Calculated properties

a-HfO₂ (6.7 OH/nm²), reaction O-H* + HfCp(NMe2)3 → O-Hf(C5H5)(NMe2)2* + HNMe2 (HfCp(NMe2)3 = (cyclopentadienyl)tris(dimethylamido)hafnium) at a full inhibitor layer of 1,2,4-triazole (bound by triazole + OH* → C2H2N3* + H2O; 4.2 per nm²), cell footprint 1.19 nm², gas pressure set to 10 Pa
functional: transition-state theory on optB88-vdW//r2SCAN+rVV10
remark: not checked against measurements; a surface atom is drawn up, over an unknown barrier; from a constrained structure, not a true saddle; one patch of a glass that a learned potential made; with estimated vibrations
log10(r_net / s⁻¹) per site at 150 °C, competing reactions neglected: -22.5
log10(r_net / s⁻¹) per site at 250 °C, competing reactions neglected: -19.5
log10(r_net / s⁻¹) per site at 350 °C, competing reactions neglected: -17.5

clean (100)-oriented TiN surface, reaction EtI → I* + C2H5* (EtI = iodoethane), 1.16 nm² surface unit cell
functional: RPBE//r2SCAN+rVV10
remark: not checked against measurements
E(adsorbed products) − E(separated reactants): -0.88 eV

amorphous SiO2 with 4.1 OH per nm², reaction O-H* + Ta(NtBu)(NMe2)3 → O-Ta(NHtBu)(NMe2)3* (Ta(NtBu)(NMe2)3 = (tert-butylimido)tris(dimethylamido)tantalum) at a full inhibitor layer of (dimethylamino)trimethylsilane (bound by SiMe3(NMe2) + H* → SiC3H9* + C2H7N; 2.8 per nm²), 1.45 nm² cell
functional: rev-vdW-DF2//r2SCAN+rVV10
remark: not checked against measurements; one patch of a glass that a learned potential made; the slab has a lower form
apparent barrier (transition state vs. separated reactants): 1.98 eV
activation energy from the adsorbed state: 2.57 eV
E(adsorbed products) − E(separated reactants): 1.49 eV

bare Ru(0001) surface, reaction Ru(acac)3 → Ru(acac)2* + acac* (Ru(acac)3 = tris(acetylacetonato)ruthenium) at a full inhibitor layer of butanethiol (bound by BuSH → C4H9S* + ½ H2; 5.7 per nm²), less one molecule per cell,, cell footprint 1.57 nm², gas pressure set to 10 Pa
functional: transition-state theory on rev-vdW-DF2//r2SCAN+rVV10
remark: not checked against measurements; a structure isn't fully relaxed; a surface atom is drawn up, over an unknown barrier; from a constrained structure, not a true saddle; the final products' energy is unknown; with estimated vibrations
log10(r_net / s⁻¹) per site at 150 °C, competing reactions neglected: -71.6
log10(r_net / s⁻¹) per site at 250 °C, competing reactions neglected: -59.3
log10(r_net / s⁻¹) per site at 350 °C, competing reactions neglected: -50.9